We ran r²SCAN+rVV10 with HSE06 band edges on a N(S) center in rhombohedral Sb₂Te₂S in R-3m, no. 166 and found that its E(-1/0) - E_VBM is 0.00 eV and its E_CBM - E(-1/0) is 0.46 eV.
When Ti(Mg)-Hᵢ in cubic MgO in Fm-3m, no. 225 is calculated with HSE, the E(+2/+3) - E_VBM is 2.71 eV, the E_CBM - E(+2/+3) is 3.83 eV, the E(+1/+2) - E_VBM is 3.70 eV, the E_CBM - E(+1/+2) is 2.84 eV, the E(0/+1) - E_VBM is 4.06 eV and the E_CBM - E(0/+1) is 2.49 eV.
We ran HSE on a P(Si) center in orthorhombic Cu₂ZnSiSe₄ in Pmn2₁, no. 31 and found that its E(0/+1) - E_VBM is 0.97 eV, its E_CBM - E(0/+1) is 0.78 eV, its E(-1/0) - E_VBM is 1.26 eV and its E_CBM - E(-1/0) is 0.49 eV.
We ran HSE on a W(Ta) center in triclinic Li₈Ta₂O₉ in P-1, no. 2 (2i site at (0.24, 0.13, 0.64)) and found that its E(0/+1) - E_VBM is 4.01 eV, its E_CBM - E(0/+1) is 1.55 eV, its E(-1/0) - E_VBM is 4.89 eV, its E_CBM - E(-1/0) is 0.68 eV, its E(-2/-1) - E_VBM is 5.12 eV and its E_CBM - E(-2/-1) is 0.45 eV.
When a N(S) center in tetragonal Rb₂Cu₂TiS₄ in P4₂/mcm, no. 132 is calculated with DD-RSH-CAM, the E(-1/0) - E_VBM is 1.78 eV and the E_CBM - E(-1/0) is 1.81 eV.
When an Oᵢ center in cotunnite HfO₂ is calculated with HSE (remark: further charges may be stable), the E(0/+2) - E_VBM is 0.70 eV, the E_CBM - E(0/+2) is 4.28 eV, the E(-2/0) - E_VBM is 3.40 eV and the E_CBM - E(-2/0) is 1.58 eV.
We ran r²SCAN with HSE06 band edges on a Hᵢ center in monoclinic AuGeAs in C2, no. 5 and found that its E(0/+1) - E_VBM is 0.45 eV and its E_CBM - E(0/+1) is 0.00 eV.
When an O(F) center in monoclinic BaWTeO₅F₂ in P2₁/c, no. 14 (Wyckoff 4e, x = 0.42, y = 0.03, z = 0.6) is calculated with DD-RSH-CAM, the E(0/+1) - E_VBM is 2.14 eV, the E_CBM - E(0/+1) is 3.76 eV, the E(-1/0) - E_VBM is 2.33 eV and the E_CBM - E(-1/0) is 3.57 eV.
When Nb on Zr's site in Pb2ZrTiO6 in R3m is calculated with r²SCAN with HSE06 band edges, the E(0/+1) - E_VBM is 3.26 eV, the E_CBM - E(0/+1) is 0.62 eV, the E(-1/0) - E_VBM is 3.30 eV and the E_CBM - E(-1/0) is 0.58 eV.
We ran HSE on a Vac(S) center in NbS₃-I in P-1, no. 2 (2i site at (0.38, 0.38, 0.19)) and found that its E(+1/+2) - E_VBM is 0.21 eV, its E_CBM - E(+1/+2) is 0.88 eV, its E(0/+1) - E_VBM is 0.22 eV and its E_CBM - E(0/+1) is 0.88 eV.
When Ga vacancy in Ba2MgGa2P4 in C2/m is calculated with HSE (remark: further charges may be stable), the E(-1/+1) - E_VBM is 0.33 eV, the E_CBM - E(-1/+1) is 0.58 eV, the E(-3/-1) - E_VBM is 0.91 eV and the E_CBM - E(-3/-1) is 0.01 eV.
When a C(P) center in orthorhombic K₂LiAlP₂ in Ibam, no. 72 is calculated with r²SCAN with HSE06 band edges, the E(0/+1) - E_VBM is 0.23 eV, the E_CBM - E(0/+1) is 2.41 eV, the E(-1/0) - E_VBM is 1.12 eV and the E_CBM - E(-1/0) is 1.53 eV.